First-principles data

Compound & Space group & System & Method & Remark & ΔE$_{rxn}$ per atom removed (overall reaction) [eV] \\
\hline
fluorinated rutile SnO2(110), with 9.3 F per nm² & - & reaction Sn* + 4 F* + 3 HNMe2(g) → Sn vacancy + SnF(NMe2)3(g) + 3 HF(g) at a top Sn atom (originally bonded to 5 O and 1 F), 1.29 nm² cell & HSE06-D3(BJ)//r2SCAN+rVV10 & r2SCAN+rVV10 missed its lab check on which materials etch; sensitive to the slab's thickness & 7.05 \\
bulk InF3 & R-3c & etch reaction InF3(s) + 3 CF3COOH(g) → In(CF3COO)3(g) + 3 HF(g) & RPBE//r2SCAN+rVV10 & only r2SCAN+rVV10 has a lab check's verdict & 1.21 \\
CuCl$_{2}$ bulk phase & C2/m & etch reaction CuCl2(s) + 2 HNMe2(g) → Cu(NMe2)2(g) + 2 HCl(g) & r2SCAN+rVV10 & - & 3.05 \\
SnF$_{4}$ bulk phase & I4/mmm & etch reaction SnF4(s) + 4 HI(g) → SnI4(g) + 4 HF(g) & RPBE//r2SCAN+rVV10 & only r2SCAN+rVV10 has a lab check's verdict & -2.13 \\
clean β-Ga$_{2}$O$_{3}$(010) & - & reaction Ga* + 3 HCl(g) + N2H4(g) → Ga vacancy holding 3 H + GaCl3(N2H4)(g) at a top Ga atom (originally bonded to 3 O), simulation cell with a 1.37 nm² cross-section parallel to the surface & HSE06-D3(BJ)//r2SCAN+rVV10 & not checked against measurements; the surface is metastable, as it has a lower form & -5.46 \\
MnCl$_{2}$(10$\bar{1}$4) & - & reaction Mn* + 2 Cl* + 2 C2H6(g) → Mn vacancy + Mn(C2H5)2(g) + 2 HCl(g) at a top Mn atom (originally bonded to 5 Cl), simulation cell with a 1.58 nm² cross-section parallel to the surface & ωB97M-V//r2SCAN+rVV10 & r2SCAN+rVV10 missed its lab check on which materials etch & 7.76 \\
GaF$_{3}$(01$\bar{1}$2) surface at a six-coordinate site & - & reaction Ga* + 3 F* + 2 Sn(acac)2(g) → Ga vacancy + GaF(acac)2(g) + 2 SnF(acac)(g) at a top Ga atom (originally bonded to 6 F), simulation cell with a 2.01 nm² cross-section parallel to the surface & HSE06-D3(BJ)//r2SCAN+rVV10 & r2SCAN+rVV10 missed its lab check on which materials etch & 2.59 \\